bare Ru(0001) vs. a-SiO2 (4.1 OH/nm²), initial uptake of (2,4-dimethylpentadienyl)(ethylcyclopentadienyl)ruthenium after the inhibitor 3-hexyne (100 Pa; a full layer wherever it stays), precursor supplied at 10 Pa / transition-state theory on optB88-vdW//r²SCAN+rVV10 (no better than guessing on published processes) (remark: r2SCAN+rVV10 missed its lab check on sticking probabilities; first steps on ideal surfaces, not a film's selectivity; one patch of a glass that a learned potential made; the slab has a lower form; this approach missed its lab check on selectivity; uptake on Ru(0001) is rough; uptake on SiO2 is rough) / lg of the substrate-to-substrate uptake rate ratio, Ru(0001) divided by SiO2, T = 250 °C -14.7 / lg of the substrate-to-substrate uptake rate ratio, Ru(0001) divided by SiO2, T = 350 °C -13.3